Simulation summary

## AgTlCs2Br6 in Fm-3m, no. 225
r2SCAN+rVV10, corrected for spin-orbit coupling results
heat of formation: -1.21 eV atom⁻¹